{"compound": "tetragonal Cu2ZnSiTe4(103) deposited on monoclinic Al2O3(100)", "method": "r2SCAN+rVV10 with HSE06 band edges", "valence offset (film less substrate) [eV]": 3.34, "conduction offset (film less substrate) [eV]": -2.42}
{"compound": "monoclinic NdSe2(100) deposited on cubic InP(100)", "method": "r2SCAN+rVV10 with HSE06 band edges", "remark": "4f levels left out", "valence offset (film less substrate) [eV]": -0.0168, "conduction offset (film less substrate) [eV]": -0.955}
{"compound": "R-3c InF3(01-12) on C2/m Sb2AsS2(20-1)", "method": "r2SCAN+rVV10 with HSE06 band edges", "valence offset (film less substrate) [eV]": -6.22, "conduction offset (film less substrate) [eV]": -0.388}
{"compound": "Pnma BaBr2(001) on R-3c Al2O3(11-23), fit 4", "method": "r2SCAN+rVV10", "work of separation [J/m²]": 1.10, "shortest distance across [Å]": 2.34, "interface dipole [eV]": 0.106}
{"compound": "Pb deposited on ZnTe(110)", "method": "r2SCAN with HSE06 band edges", "remark": "this method failed a lab check: a barrier's change between two contacts on one III–V crystal; this method failed a lab check: a barrier's change between two nitrides or other such compounds on Si or Ge", "electron barrier [eV]": 1.18, "hole barrier [eV]": 0.776}
{"compound": "Re on amorphous ZrO2", "method": "r2SCAN", "remark": "a learned potential made the glass", "work function of the parted electrode [eV]": 4.55, "unrelaxed work of separation [J/m²]": 3.05}
{"compound": "tetragonal AlInAs2(112) [zincblende (110)] deposited on cubic Ge(100), lattice match 4", "method": "r2SCAN+rVV10 with HSE06 band edges", "valence offset (film less substrate) [eV]": -0.612, "conduction offset (film less substrate) [eV]": 0.115}
{"compound": "Cu3 Fe1 S4", "space_group": "No. 121", "method": "r2SCAN", "density [g/cm³]": 4.41, "energy above competing phases [meV/atom]": 5, "cohesive energy [eV/atom]": 3.93, "states at Fermi level [per eV per atom]": 0.47, "observed": "Cu3 Fe1 S4 (idaite): density = 4.2 g/cm³ (specific gravity)"}
{"compound": "cubic LaN(100) on cubic CdS(100)", "method": "r2SCAN+rVV10", "work of separation [J/m²]": 1.03, "shortest distance across [Å]": 2.21, "interface dipole [eV]": -1.54}
{"compound": "amorphous Zr0.6Be0.4O1.6/4H-SiC stack", "method": "r2SCAN with hybrid band edges", "remark": "a learned potential made the glass", "hole barrier [eV]": 2.34}
{"compound": "Fm-3m Ba2MgWO6(110) on P-4m2 InGaP2(100) [zincblende (110)]", "method": "r2SCAN+rVV10 with HSE06 band edges", "valence offset (film less substrate) [eV]": -2.69, "conduction offset (film less substrate) [eV]": -0.185}
{"compound": "xenotime-type scandium arsenate", "method": "r2SCAN", "electronic permittivity by r2SCAN": 3.84}
{"compound": "cubic GaP(110) on calcium ferrite-type SrIn2O4(001)", "method": "r2SCAN+rVV10", "work of separation [J/m²]": 1.11, "shortest distance across [Å]": 1.67, "interface dipole [eV]": 0.688}
{"compound": "monoclinic Bi2Se3O10(100) deposited on chalcopyrite CaGeN2(110)", "method": "r2SCAN+rVV10 with HSE06 band edges", "valence offset (film less substrate) [eV]": -2.12, "conduction offset (film less substrate) [eV]": -1.43}
{"compound": "1L-MoSeTe/1L-InSe", "method": "r2SCAN+rVV10 with HSE06 band edges", "electron barrier from the lower sheet into the upper [eV]": 0.619}
{"compound": "orthorhombic AlInN2(100) [wurtzite (11-20)] on cubic AgCl(110), lattice match 3", "method": "r2SCAN+rVV10", "work of separation [J/m²]": 1.50, "shortest distance across [Å]": 2.20, "interface dipole [eV]": 0.834}
{"compound": "rhombohedral PdCoO2(01-12) on delafossite PtCoO2(01-12)", "method": "r2SCAN+rVV10", "work of separation [J/m²]": 3.64, "shortest distance across [Å]": 1.88, "contact potential [eV]": -0.0132}
{"compound": "cubic Laves phase PrMg2(100) on cubic SnF3(100)", "method": "r2SCAN+rVV10", "shortest distance across [Å]": 1.88, "interface dipole [eV]": -1.30}
{"compound": "cubic YSe(100)/monoclinic Y2SiO5(10-1) interface", "method": "r2SCAN+rVV10 with HSE06 band edges", "remark": "this method failed a lab check: a barrier's change between two metals on one substrate", "electron barrier [eV]": 1.33, "hole barrier [eV]": 5.23}
{"compound": "half-Heusler LiAlSi(110) deposited on rhombohedral RbHoSe2(10-14)", "method": "r2SCAN+rVV10 with HSE06 band edges", "remark": "4f levels left out", "valence offset (film less substrate) [eV]": 1.53, "conduction offset (film less substrate) [eV]": -0.571}
{"compound": "Ag deposited on Ga2AsSb(001)", "method": "r2SCAN", "interface energy [J/m²]": 0.645}
{"compound": "sulvanite-type Cu3TaTe4(110) on hexagonal WS2(0001)", "method": "r2SCAN+rVV10", "work of separation [J/m²]": 0.249, "shortest distance across [Å]": 2.29, "interface dipole [eV]": 0.247}
{"compound": "F-43m AlP(110) on P21/c La2Si2O7(011)", "method": "r2SCAN+rVV10 with HSE06 band edges", "valence offset (film less substrate) [eV]": 2.26, "conduction offset (film less substrate) [eV]": -2.43}
{"compound": "monoclinic Y2SiO5(20-1) deposited on hexagonal MoSe2(0001)", "method": "r2SCAN+rVV10 with HSE06 band edges", "valence offset (film less substrate) [eV]": -1.84, "conduction offset (film less substrate) [eV]": 3.32}
{"compound": "rhombohedral Sb2TeSe2(0001) deposited on monoclinic SrAl4O7(100)", "method": "r2SCAN+rVV10 with HSE06 band edges", "valence offset (film less substrate) [eV]": 1.64, "conduction offset (film less substrate) [eV]": -3.45}
{"compound": "Pm-3m SrTl(110) on P21/c HfO2(10-1)", "method": "r2SCAN+rVV10", "shortest distance across [Å]": 2.30, "interface dipole [eV]": -0.159}
{"compound": "Pm-3m YPd3(111) on C2/c Ta2O5(100)", "method": "r2SCAN+rVV10", "shortest distance across [Å]": 2.32, "interface dipole [eV]": -0.493}
{"compound": "cubic RuAl(110) on tetragonal GeO2(110), lattice match 3", "method": "r2SCAN+rVV10", "shortest distance across [Å]": 1.99, "interface dipole [eV]": -1.64}
{"compound": "TiO2(100) (P42/mnm) deposited on orthorhombic MgB4(100), lattice match 2", "method": "r2SCAN+rVV10 with HSE06 band edges", "valence offset (film less substrate) [eV]": -3.47, "conduction offset (film less substrate) [eV]": -0.773}
{"compound": "Pm-3m NiAl(110) on R-3m Ba3As2O8(01-12)", "method": "r2SCAN+rVV10", "remark": "this method failed a lab check: work of separation", "work of separation [J/m²]": 0.775}
{"compound": "full-Heusler Co2FeGa(100)/cubic PtP2(100) interface", "method": "r2SCAN+rVV10 with HSE06 band edges", "remark": "this method failed a lab check: a barrier's change between two metals on one substrate", "electron barrier [eV]": 0.848, "hole barrier [eV]": 0.909}
{"compound": "orthorhombic InS(100) deposited on tetragonal CuInS2(110)", "method": "r2SCAN+rVV10 with HSE06 band edges", "valence offset (film less substrate) [eV]": -1.06, "conduction offset (film less substrate) [eV]": -0.358}